DFT (r2SCAN) predicts that Sn₂Mn [I4/mcm] has a modulus of rigidity of 42 GPa and a Young's modulus of 101 GPa.